DFT results

1. tungsten in Im-3m, vacancy-trapped oxygen, exposed to O2 gas at 1 bar, equilibrium vacancy population, compound formation suppressed: r2SCAN meta-GGA (remark: not checked against measurements) common logarithm of the equilibrium O-to-host atom ratio in solid solution at 100 °C -19.2, common logarithm of the equilibrium O-to-host atom ratio in solid solution at 400 °C -12.3, common logarithm of the equilibrium O-to-host atom ratio in solid solution at 800 °C -9.0
2. titanium in P6_3/mmc, vacancy-trapped oxygen, exposed to O2 gas at 1 bar, equilibrium vacancy population, compound formation suppressed: r²SCAN+rVV10 on rescaled r²SCAN geometries (remark: not checked against measurements; a site further from the vacancy may bind it more; beyond the dilute limit, so only a formal value) common logarithm of the equilibrium O-to-host atom ratio in solid solution at 100 °C 46.2, common logarithm of the equilibrium O-to-host atom ratio in solid solution at 400 °C 23.9, common logarithm of the equilibrium O-to-host atom ratio in solid solution at 800 °C 13.6
3. Ir in Fm-3m, interstitial O, under 1 bar of O2, if no compound forms: r²SCAN+rVV10 on rescaled r²SCAN geometries (remark: the same calculation in r2SCAN missed its lab check on heats of solution) common logarithm of the equilibrium O-to-host atom ratio in solid solution at 100 °C -35.0, common logarithm of the equilibrium O-to-host atom ratio in solid solution at 400 °C -21.6, common logarithm of the equilibrium O-to-host atom ratio in solid solution at 800 °C -15.3
4. rhodium silicide in Pnma, O interstitial defect, in equilibrium with O2 at 1 bar, compound phases excluded: r²SCAN+rVV10 on rescaled r²SCAN geometries (remark: not checked against measurements) common logarithm of the equilibrium O-to-host atom ratio in solid solution at 100 °C -7.8, common logarithm of the equilibrium O-to-host atom ratio in solid solution at 400 °C -6.5, common logarithm of the equilibrium O-to-host atom ratio in solid solution at 800 °C -5.9